GaB2NP2 (P3m1), on the lattice of GaB2NAs2 | HSE | calculated smallest valence-to-conduction band gap at the same k-point: 1.469 eV | Voigt–Reuss–Hill shear modulus: 121.0 GPa | polycrystalline Young's modulus (Hill): 264.7 GPa | elastic stiffness constant C11: 285.1 GPa | elastic stiffness constant C12: 22.32 GPa | elastic stiffness constant C13: 15.25 GPa
C17H10N5O8S4 (P-1) | HSE06+D3(BJ) | calculated smallest valence-to-conduction band gap at the same k-point: 1.052 eV
lanthanum palladium oxide (La4PdO8) (No. 65) | GW (G0W0 from r²SCAN) | calculated smallest valence-to-conduction band gap at the same k-point: 3.177 eV
Cs3Rb2AuBiSb (No. 160) | AM05 | calculated smallest valence-to-conduction band gap at the same k-point: 0.856 eV